Calculated properties

one Co atom on free-standing graphene with a six-atom hole (one ring) whose 6 rim atoms are replaced by O, where it lands; r2SCAN+rVV10; net atomic charge of Co from Bader analysis: 0.97 e; Co magnetic moment (Hirshfeld): 2.44 μB; total magnetization: 3 μB; shortest Co-O distance: 1.84 angstrom; shortest Co-C distance: 1.91 angstrom
polar orthorhombic (Pca21) ZrO2 with Si on 6.25% of the cation sites, stress-free, one quasi-random Zr30Si2O64 cell, uniform polarization reversal with oxygen crossing the cation planes, through Pbcm; r2SCAN+rVV10; mean anion displacement relative to the cations: 0.835 angstrom; average dynamical charge per anion along the switching path: -2.02 e
gas-phase reaction Al(CH3CH2CH2CH2)(CH3)2 → AlH(CH3)2 + CH3CH2CHCH2; PBE0-D3(BJ) (remark: the same calculation in ωB97M-V missed its lab check on main-group barriers; the saddle lies below the separated products); ΔH‡(298 K), single step: 113.1 kJ mol⁻¹; single-step activation entropy at 298 K and 1 bar: -8 J/(mol K)
Ru_3 on H-terminated Ge(100)-(2×1), one H per dimer atom, lowest form found, including any reaction with the surface; r2SCAN+rVV10 (remark: this method missed its lab check; it reacts with the surface, and a lower structure may well be missing); average adatom–adatom binding energy per atom of the cluster, isolated-adatom reference (positive = attractive): 0.79 eV; E/atom above the bulk metal: 1.78 eV; mean adsorption energy per atom relative to free atoms (positive = exothermic): 4.89 eV
amorphous Si₂N₂O (1.7 NH₂/nm², 3.4 OH/nm², 3.4 NH/nm²), reaction O-H* + MoOCl4 → O-MoOCl3* + HCl, 1.18 nm² cell; rev-vdW-DF2//r2SCAN+rVV10 (remark: not checked against measurements; its edge-sharing tetrahedra may be unusually reactive; one patch of a glass that a learned potential made; the adsorbed by-product has given its proton to another atom; the slab has a lower form); reaction energy to the adsorbed products, relative to the separated reactants: -1.04 eV; desorption energy of the gaseous by-product: 0.63 eV
CsCl-type IrAl(110) with one surface Al vacancy per cell, 101 Å² surface cell; PBEsol + Boltzmann transport (remark: the same calculation in r2SCAN missed its lab check on pure metals; a wider cell would probably scatter more); diffusivity of surface scattering, 1 - p (0 if perfectly specular): 0.374; Δρ·d per surface, thick-film limit, averaged over current directions: 15.26 μΩ cm nm; (ρ_film − ρ0)·t/2 for a thick film with two identical surfaces, j ∥ [001]: 8.94 μΩ cm nm; (ρ_film − ρ0)·t/2 for a thick film with two identical surfaces, j ∥ [11̄0]: 21.37 μΩ cm nm; diffuse scattering cross-section per defect, σ_diff: 14.3 Å²; rise in ρd above the clean-surface value, normalised to one defect per nm²: 5.83 μΩ cm nm
gas-phase reaction BiCl3 + H2O → BiCl2(OH) + HCl; CCSD(T)//PBE0-D3(BJ) (remark: not checked against measurements); ΔH_rxn at 298 K: 54.7 kJ mol⁻¹
reaction Mo(acac)* + O* → Mo* + CH3C(O)2CHC(CH3)O* on Mo(110), acac: acetylacetonate; harmonic transition-state theory on r2SCAN+rVV10//rev-vdW-DF2 (remark: the same calculation in rev-vdW-DF2 missed its lab check on barriers; only an estimate, as no saddle converged); log10 of the site-normalized forward rate constant in s⁻¹ at unit coverages, 200 °C: -2.3; log10 of the site-normalized forward rate constant in s⁻¹ at unit coverages, 300 °C: 0.3; log10 of the site-normalized forward rate constant in s⁻¹ at unit coverages, 400 °C: 2.1; log10(k_rev/s⁻¹) at 300 °C, per site at unit coverages: 10.8
amorphous HfO2 with 6.7 OH per nm², C atom (in C2F3O2; bonded to 3 F and C) of reacted CF3COOH (split into C2F3O2 (on Hf) and H (on O)), coverage 0.84 per nm²; PBEsol ΔSCF on r2SCAN+rVV10 geometries (remark: its lab check passed, but had no case like this; one small patch, and a learned potential made the glass; other products may be lower); C 1s XPS binding energy referred to the vacuum level of the surface before adsorption and calibrated to a single measured peak: 297.07 eV
OH-covered Cu₂O(100) (5.6 bridging OH per nm²), a model for native Cu oxide, tetrakis(tert-butoxo)hafnium adsorbed, 1.43 nm² cell, gas at 10 Pa; transition-state theory on HSE06-D3(BJ)//r2SCAN+rVV10 (remark: not checked against measurements; crowded by its periodic images; includes a rearrangement of the surface); log10 of the equilibrium fractional coverage by the intact molecule at 250 °C, ignoring reactions: -5.6
Hf₀.₅Zr₀.₅O₂:Sc (Pca2₁, 12.5% cation-site substitution, 3.12% of O sites vacant for charge balance), (001) film at +2% biaxial strain, one quasi-random Hf14Zr14Sc4O62 cell, single domain, axis 1 the long one and 3 along the polarization as counted from fluorite; r2SCAN+rVV10 (remark: not checked against measurements); piezoelectric coefficient e33: -1.47 C/m²; piezoelectric coefficient e31: -1.77 C/m²; piezoelectric coefficient e32: -1.61 C/m²; piezoelectric coefficient e15: -0.24 C/m²; piezoelectric coefficient e24: 0.53 C/m²
diamond cubic silicon (Fd3̄m, No. 227), Gd on a lattice site, charge +1, Gd relaxed off the site, no free-carrier scattering; HSE06 (partly with r2SCAN force constants) + T-matrix and Boltzmann transport (remark: the same calculation in r2SCAN missed its lab check on dopants that give free carriers; rough, as it's largely extrapolated to long waves; from a small supercell, whose images affect the defect strongly); κ_lat(300 K) at a defect concentration of 1×10²¹ cm⁻³: 13.8 W/m·K
V_O defect in the interface region of a-HfO₂ on a-SiO₂, 0.3 Å into the amorphous HfO2 from interface 1, total charge 0, reaction: the O vacancy + H2 → 2 H on its cations; HISS (remark: one path at one site in one model; the H2 is bound to the site; not checked against measurements); ETS − EFS: 1.59 eV
3C-silicon carbide (F4̄3m, No. 216), silicon–carbon divacancy, 3C polytype, charge 0, spin 1, about C3v symmetry, nucleus: Si with 4 C at 1.83 to 1.91 Å, 1.83 Å from the atom with the most spin, mean of 6 alike; r2SCAN on HSE06 geometries; N↑ − N↓ in the atom's Voronoi cell: 0.008 electrons
amorphous In-Ga oxide (In:Ga = 1:1), O atom (bonded to 1 In and 2 Ga; to 2 In and 2 Ga without the defect; 2.47 Å from the defect) at an O vacancy holding two H (charge 0; as two H on metals; the missing O was bonded to 1 In and 2 Ga; nearest metals Ga at 1.8 Å, In at 2.1 Å, Ga at 2.9 Å, Ga at 3.0 Å and Ga at 3.3 Å); LAK on r2SCAN geometries (remark: such values missed their lab check; a learned potential made the glass; includes a lasting rearrangement of the glass); NQCC C_Q for ¹⁷O: 4.96 MHz
H adatom on free-standing monolayer 2H-MoS₂; r2SCAN+rVV10 (remark: not checked against measurements); E^f[D^0] with H₂(g) as the reservoir: 1.57 eV